Computed values

compound & symmetry & method & result \\
\hline
PbZr$_2$SnSe$_6$ (lead zirconium tin selenide) & R$\bar{3}$, no. 148 & r2SCAN, without spin-orbit coupling, at 300 K & electron DOS mass 4.60 m₀; hole density-of-states effective mass 3.31 m₀ \\
SrLu2H4O2 & P-3m1 & r2SCAN meta-GGA & electron DOS mass 1.83 m₀; hole density-of-states effective mass 1.24 m₀; smallest vertical gap to the next band up among states near the conduction band edge 1.82 eV; smallest principal value of the conduction-band effective mass tensor 0.83 m₀; largest principal value of the conduction-band effective mass tensor 1.02 m₀; energy of the lowest opposite-spin conduction state above the conduction band minimum 0.00 eV \\
CdZnInOF5 & Cmmm & r2SCAN+rVV10 & electron DOS mass 0.38 m₀; hole density-of-states effective mass 4.31 m₀; smallest vertical gap to the next band up among states near the conduction band edge 2.05 eV; smallest principal value of the conduction-band effective mass tensor 0.36 m₀; largest principal value of the conduction-band effective mass tensor 0.42 m₀; energy of the lowest opposite-spin conduction state above the conduction band minimum 0.00 eV \\
lithium metathiogermanate & P6$_1$, no. 169 & r2SCAN meta-GGA & electron DOS mass 1.86 m₀; hole density-of-states effective mass 1.91 m₀; smallest vertical gap to the next band up among states near the conduction band edge 0.26 eV; smallest principal value of the conduction-band effective mass tensor 0.43 m₀; largest principal value of the conduction-band effective mass tensor 2.20 m₀; energy of the lowest opposite-spin conduction state above the conduction band minimum 0.00 eV \\
K$_2$SnSi$_3$O$_9$·H$_2$O & P2$_1$2$_1$2$_1$, no. 19 & r2SCAN meta-GGA & electron DOS mass 0.51 m₀; hole density-of-states effective mass 10.97 m₀; smallest vertical gap to the next band up among states near the conduction band edge 0.79 eV; smallest principal value of the conduction-band effective mass tensor 0.47 m₀; largest principal value of the conduction-band effective mass tensor 0.57 m₀; energy of the lowest opposite-spin conduction state above the conduction band minimum 0.00 eV \\
Sr$_3$PbS$_4$ (strontium lead sulfide) & Pm$\bar{3}$m, no. 221 & r2SCAN+rVV10 & electron DOS mass 0.78 m₀; hole density-of-states effective mass 0.18 m₀; smallest vertical gap to the next band up among states near the conduction band edge 0.00 eV; smallest principal value of the conduction-band effective mass tensor 0.24 m₀; largest principal value of the conduction-band effective mass tensor 0.24 m₀; energy of the lowest opposite-spin conduction state above the conduction band minimum 0.00 eV \\
Ag$_2$CdSiS$_4$ & I$\bar{4}$2m, no. 121 & r2SCAN meta-GGA & electron DOS mass 0.22 m₀; hole density-of-states effective mass 3.00 m₀; smallest vertical gap to the next band up among states near the conduction band edge 1.63 eV; smallest principal value of the conduction-band effective mass tensor 0.21 m₀; largest principal value of the conduction-band effective mass tensor 0.27 m₀; energy of the lowest opposite-spin conduction state above the conduction band minimum 0.00 eV \\
Li2GaGeO3N & P21 & a calculation of effective masses (r2SCAN on HSE06's structure, without spin-orbit coupling) & electron DOS mass 0.40 m₀; hole density-of-states effective mass 6.88 m₀; avg. m$_h$* 5.26 m₀; smallest vertical gap to the next band up among states near the conduction band edge 2.78 eV; smallest principal value of the conduction-band effective mass tensor 0.37 m₀; largest principal value of the conduction-band effective mass tensor 0.48 m₀ \\
Fe$_2$HfGe (iron hafnium germanide) & Fm$\bar{3}$m, no. 225 & r2SCAN+rVV10, without spin-orbit coupling, at 300 K & electron DOS mass 8.22 m₀; hole density-of-states effective mass 0.84 m₀ \\
Zn$_3$Se$_2$Cl$_2$ & P$\bar{4}$m2, no. 115 & a calculation of effective masses (r2SCAN on HSE06's structure, without spin-orbit coupling) & electron DOS mass 0.24 m₀; hole density-of-states effective mass 4.48 m₀; avg. m$_h$* 0.91 m₀; smallest vertical gap to the next band up among states near the conduction band edge 1.16 eV; smallest principal value of the conduction-band effective mass tensor 0.23 m₀; largest principal value of the conduction-band effective mass tensor 0.28 m₀ \\
SnICl & Pnma & r2SCAN, without spin-orbit coupling, at 300 K & electron DOS mass 1.78 m₀; hole density-of-states effective mass 5.47 m₀ \\
Y$_2$Sn$_2$O$_5$S$_2$ & I4/mmm, no. 139 & r2SCAN+rVV10 & electron DOS mass 0.33 m₀; hole density-of-states effective mass 2.81 m₀; smallest vertical gap to the next band up among states near the conduction band edge 1.00 eV; smallest principal value of the conduction-band effective mass tensor 0.32 m₀; largest principal value of the conduction-band effective mass tensor 0.35 m₀; energy of the lowest opposite-spin conduction state above the conduction band minimum 0.00 eV \\
lutetium chloride & R$\bar{3}$c, no. 167 & r2SCAN meta-GGA & electron DOS mass 1.98 m₀; hole density-of-states effective mass 2.55 m₀; smallest vertical gap to the next band up among states near the conduction band edge 0.09 eV; smallest principal value of the conduction-band effective mass tensor 0.87 m₀; largest principal value of the conduction-band effective mass tensor 1.05 m₀; energy of the lowest opposite-spin conduction state above the conduction band minimum 0.00 eV \\
rutile-type calcium bromide & P4$_2$/mnm, no. 136 & a calculation of effective masses (r2SCAN on HSE06's structure, without spin-orbit coupling) & electron DOS mass 0.91 m₀; hole density-of-states effective mass 1.80 m₀; avg. m$_h$* 1.87 m₀; smallest vertical gap to the next band up among states near the conduction band edge 0.20 eV; smallest principal value of the conduction-band effective mass tensor 0.56 m₀; largest principal value of the conduction-band effective mass tensor 1.27 m₀ \\
Y$_5$Si$_3$O$_{12}$N & P2$_1$/m, no. 11 & r2SCAN meta-GGA & electron DOS mass 3.09 m₀; hole density-of-states effective mass 13.51 m₀; smallest vertical gap to the next band up among states near the conduction band edge 0.14 eV; smallest principal value of the conduction-band effective mass tensor 0.93 m₀; largest principal value of the conduction-band effective mass tensor 5.78 m₀; energy of the lowest opposite-spin conduction state above the conduction band minimum 0.00 eV \\
Pb$_3$Hf$_2$O$_9$F$_2$ & C2/c, no. 15 & r2SCAN+rVV10 & electron DOS mass 0.35 m₀; hole density-of-states effective mass 3.35 m₀; smallest vertical gap to the next band up among states near the conduction band edge 1.76 eV; smallest principal value of the conduction-band effective mass tensor 0.29 m₀; largest principal value of the conduction-band effective mass tensor 0.56 m₀; energy of the lowest opposite-spin conduction state above the conduction band minimum 0.00 eV \\
rutile hafnium oxide & P4$_2$/mnm, no. 136 & a calculation of effective masses (r2SCAN on HSE06's structure, without spin-orbit coupling) & electron DOS mass 0.88 m₀; hole density-of-states effective mass 2.06 m₀; avg. m$_h$* 2.06 m₀; smallest vertical gap to the next band up among states near the conduction band edge 0.10 eV; smallest principal value of the conduction-band effective mass tensor 0.66 m₀; largest principal value of the conduction-band effective mass tensor 1.10 m₀ \\
Ca$_2$OBr$_2$ & Pnma, no. 62 & r2SCAN meta-GGA & electron DOS mass 0.41 m₀; hole density-of-states effective mass 3.90 m₀; smallest vertical gap to the next band up among states near the conduction band edge 0.06 eV; smallest principal value of the conduction-band effective mass tensor 0.41 m₀; largest principal value of the conduction-band effective mass tensor 0.44 m₀; energy of the lowest opposite-spin conduction state above the conduction band minimum 0.00 eV \\
MgZn$_2$NF$_3$ & P4/mmm, no. 123 & r2SCAN meta-GGA & electron DOS mass 0.33 m₀; hole density-of-states effective mass 1.38 m₀; smallest vertical gap to the next band up among states near the conduction band edge 2.17 eV; smallest principal value of the conduction-band effective mass tensor 0.28 m₀; largest principal value of the conduction-band effective mass tensor 0.47 m₀; energy of the lowest opposite-spin conduction state above the conduction band minimum 0.00 eV \\
LiSb$_3$O$_8$ & P2$_1$/c, no. 14 & r2SCAN meta-GGA & electron DOS mass 0.33 m₀; hole density-of-states effective mass 15.35 m₀; smallest vertical gap to the next band up among states near the conduction band edge 0.91 eV; smallest principal value of the conduction-band effective mass tensor 0.32 m₀; largest principal value of the conduction-band effective mass tensor 0.35 m₀; energy of the lowest opposite-spin conduction state above the conduction band minimum 0.00 eV \\
Ag$_2$ZnSiO$_4$ & P2$_1$/c, no. 14 & r2SCAN meta-GGA & electron DOS mass 0.44 m₀; hole density-of-states effective mass 5.25 m₀; smallest vertical gap to the next band up among states near the conduction band edge 1.15 eV; smallest principal value of the conduction-band effective mass tensor 0.32 m₀; largest principal value of the conduction-band effective mass tensor 0.58 m₀; energy of the lowest opposite-spin conduction state above the conduction band minimum 0.00 eV \\
LiGaO2 & P41212 & a calculation of effective masses (r2SCAN on HSE06's structure, without spin-orbit coupling) & electron DOS mass 0.42 m₀; hole density-of-states effective mass 5.43 m₀; avg. m$_h$* 2.63 m₀; smallest vertical gap to the next band up among states near the conduction band edge 3.15 eV; smallest principal value of the conduction-band effective mass tensor 0.41 m₀; largest principal value of the conduction-band effective mass tensor 0.46 m₀ \\
lutetium stannate & P4$_1$2$_1$2, no. 92 & a calculation of effective masses (r2SCAN on HSE06's structure, without spin-orbit coupling) & electron DOS mass 0.40 m₀; hole density-of-states effective mass 10.57 m₀; avg. m$_h$* 11.02 m₀; smallest vertical gap to the next band up among states near the conduction band edge 1.25 eV; smallest principal value of the conduction-band effective mass tensor 0.36 m₀; largest principal value of the conduction-band effective mass tensor 0.43 m₀ \\
2H-barium nickelate & P6$_3$/mmc, no. 194 & r2SCAN+U+rVV10, without spin-orbit coupling, at 300 K & electron DOS mass 6.52 m₀; hole density-of-states effective mass 7.86 m₀ \\